1. rhombohedral Hf6CrMn3Ga2N2 (R-3m): r2SCAN meta-GGA volume 15.6 Å³/atom